DFT results

Within r2SCAN meta-GGA, Ga7TcSi8O28 (P1) is found to have a maximum on-site magnetic moment of 2.18 μB and a magnetisation μ_0M of 0.10 T.
dolomite-type BaSn(BO₃)₂ was studied in HSE06 hybrid DFT, where its magnetic moment equals 0.0 Bohr magnetons per atom.
Within r2SCAN meta-GGA, the (110) surface of Ni3V2O8 (Cmce) is found to have an ionization potential (IP) of 7.2 eV.
Ba4Mn3Po(PO4)8 (C2/m) was studied in r2SCAN+U, where its bulk modulus equals 69 GPa.
ordered BaZr₀.₅Ti₀.₅O₃ (Fm3̄m, #225) was studied in DD-r2SCANH with spin-orbit coupling, where its minimum direct energy gap less the fundamental gap with the dielectric-dependent hybrid DD-r²SCANH equals 0.00 eV.
Ni5Zn3GaAs (Amm2) (no spin) was studied in r2SCAN+rVV10, where its mass per unit volume equals 8.80 g/cm^3, its crystal binding energy relative to isolated atoms equals 3.77 eV atom⁻¹ and its DOS at the Fermi level equals 0.476 per eV per atom.
Sr₃PbSe₄ (I4/mmm, #139) was studied in r2SCAN+rVV10, where its atomic volume equals 30 A^3/atom.
Within r2SCAN+rVV10, EuBi₆Ge₅Te₁₅ (P31m, #157) is found to have a mass per unit volume of 7.11 g/cm^3, a ΔE vs. competing phases of 46 meV per atom and a crystal binding energy relative to isolated atoms of 3.08 eV atom⁻¹.
Within r2SCAN meta-GGA, the Ca₂IrO₄ (101̄0) surface (P6̄2m, #189) is found to have a r²SCAN adsorption energy E_ads of molecularly adsorbed H₂ of -0.15 eV.
KZnSiBO₅ (Pna2₁, #33) was studied in a learned potential, on a structure that the potential relaxed and DFT didn't, where its volume of the MLFF-optimized structure without DFT optimization equals 14.00 A^3/atom, its formation energy from a machine-learning potential on its own relaxed structure without DFT relaxation equals -2.545 eV atom⁻¹ and its energy relative to competing phases from a machine-learning potential, on a geometry optimized with the potential but not with DFT equals 105 meV per atom.
Within r2SCAN+U, AlTi₁₅O₃₂ (C2, #5) is found to have an atomic volume of 11 A^3/atom.
LiRh₄In₅ (P4/m, #83) was studied in r2SCAN+rVV10, where its elastic shear modulus equals 42 GPa and its elastic modulus equals 113 GPa.
BaLaPt₂Si₆ (P4mm, #99) was studied in r2SCAN meta-GGA, where its mass per unit volume equals 7.29 g/cm^3, its ΔE vs. competing phases equals 4 meV per atom, its crystal binding energy relative to isolated atoms equals 5.30 eV atom⁻¹ and its DOS at the Fermi level equals 0.29 per eV per atom.
Within r2SCAN meta-GGA, Ga₂Ti₂Sn₂O₉ (Pbam, #55) is found to have an atomic volume of 13 A^3/atom.
the HgGeSe (100) surface (P2₁/m, #11) was studied in r2SCAN+rVV10, where its electron work function equals 4.3 eV.
Tb₆IrI₁₀ (P1̄, #2) was studied in r2SCAN+rVV10 (remark: 4f moments left out; the magnetic order is undecided), where its maximum on-site magnetic moment equals 0.05 μB and its magnetisation μ_0M equals 0.02 T.
tin(II) telluride (I4/m, #87) was studied in r2SCAN+rVV10, where its mass per unit volume equals 6.03 g/cm^3, its ΔE vs. competing phases equals 58 meV per atom and its crystal binding energy relative to isolated atoms equals 3.21 eV atom⁻¹. Measurements on SnTe (Fm-3m) find a cohesive energy of 568 kJ/mol (heats of formation). Measurements on SnTe (cubic, Fm-3m) find a density of 6.45 g/cm³.
Within r2SCAN meta-GGA, LiSr3AlSb2Se2 (P21/c) is found to have a bulk modulus of 42 GPa.
Ti10Mo6N15 (Im-3m) was studied in r2SCAN meta-GGA, where its mass per unit volume equals 6.88 g/cm^3, its ΔE vs. competing phases equals 37 meV per atom, its crystal binding energy relative to isolated atoms equals 6.31 eV atom⁻¹ and its DOS at the Fermi level equals 0.44 per eV per atom.
Within r2SCAN meta-GGA, WB₂O₆ (P2/c, #13) is found to have a mass per unit volume of 4.72 g/cm^3, a ΔE vs. competing phases of 40 meV per atom and a crystal binding energy relative to isolated atoms of 6.56 eV atom⁻¹.
Within r2SCAN meta-GGA, Al5O3N3 (P31m) is found to have a magnetic moment of 0.0 Bohr magnetons per atom.
Within r2SCAN meta-GGA, iron monoboride (Pccn, #56) is found to have a magnetic moment of 1.0 Bohr magnetons per atom. As measured, FeB (FeB type, Pnma) has a saturation moment per atom of 0.56 μB (bulk magnetic measurements).
TlSe-type thallium indium diselenide was studied in LAK, where its mass per unit volume equals 6.34 g/cm^3. Measurements on it find a density of 7.18 g/cm³ (tetragonal, single crystal, 293 K).
Within r2SCAN+D4, Ra5Hg3Sb (I4/mmm) is found to have a ΔH_f of -0.6 eV atom⁻¹.